Computed values

1. low-density amorphous structure of InGaZnO4 at 5.53 grams per cubic centimetre, O atom (bonded to 2 In and 1 Zn; 4.00 Å from the defect) at an O vacancy holding two H (charge +2; as one H on metal and a hydroxyl; the missing O was bonded to 4 In; nearest metals In at 2.3 Å, In at 2.3 Å, In at 2.3 Å, In at 2.6 Å and Ga at 3.6 Å): HSE06 on r2SCAN geometries (remark: such values missed their lab check; a learned potential made the glass) quadrupole coupling C_Q of ¹⁷O 5.50 MHz